| formula | space group | method | mh* (harmonic average over directions) [m0] |
|---|---|---|---|
| Ca2MgTe3 | P-3m1 | DFT (LDA) | 0.315 |